Calculated properties

GaInSe3 (R3m), two-dimensional (2D) nanosheet, number of layers: 2
functional: PBE+D3(BJ)
cleavage energy Ecl: 0.42 J m⁻²

GaSe (C2/m), sheet, 1 layer
functional: r2SCAN+D3(BJ)
cleavage energy Ecl: 0.26 J m⁻²

NbSSe (R3m), sheet, 2 layers
functional: PBE+D3(BJ)
cleavage energy Ecl: 0.61 J m⁻²

Sn4SSe7 (Pm), sheet, 2 layers
functional: r2SCAN+D3(BJ)-ATM
cleavage energy Ecl: 0.25 J m⁻²

ordered Hf0.5Zr0.5S2 (C2/m), two-dimensional (2D) nanosheet, number of layers: 2
functional: PET-OMAD-S+D3(BJ) (machine-learned potential)
cleavage energy Ecl: 0.71 J m⁻²

WSSe (R3m), two-dimensional (2D) nanosheet, number of layers: 2
functional: PBE+D3(BJ)
cleavage energy Ecl: 0.63 J m⁻²

graphite (C) (P6_3/mmc), two-dimensional (2D) nanosheet, number of layers: 5
functional: LDA
remark: doubtful: differences from other cells or methods may come from unequal k-meshes, smearings or other settings
cleavage energy Ecl: 0.15 J m⁻²

SnPbO2 (P4/nmm), two-dimensional (2D) nanosheet, number of layers: 4
functional: PET-MAD-S 1.6+D3(BJ) (machine-learned potential)
cleavage energy Ecl: 0.41 J m⁻²

Sn3CdO4 (Amm2), two-dimensional (2D) nanosheet, 1L
functional: LDA
cleavage energy Ecl: 0.55 J m⁻²

GeP (C2/m), two-dimensional (2D) nanosheet, number of layers: 2
functional: r2SCAN+rVV10
remark: doubtful: it includes the strain energy of another functional's geometry
cleavage energy Ecl: 0.68 J m⁻²

H2CrO2 (Cmc2_1), two-dimensional (2D) nanosheet, number of layers: 2
functional: r2SCAN+rVV10
remark: not the ground state
cleavage energy Ecl: 0.89 J m⁻²

Bi3Se4 (R-3m), two-dimensional (2D) nanosheet, number of layers: 2
functional: LDA
cleavage energy Ecl: 0.27 J m⁻²